r2SCAN+U gives Al4O9V2 (P-3c1) an energy of formation of -3.1 eV/atom.

r2SCAN+rVV10 gives AgAuTe (C2/m) a calculated band gap of 0.0 eV.

RPBE predicts that a (100)-oriented Cu3Pd4Sb surface (Pmma) has an adsorption energy of whole O2 in RPBE of -0.30 eV.

DFT (r2SCAN) predicts that K2UO4 (I4/mmm) has a density of 5.08 g/cm³, an energy above competing phases of -65 meV/atom and a cohesive energy of 5.50 eV/atom.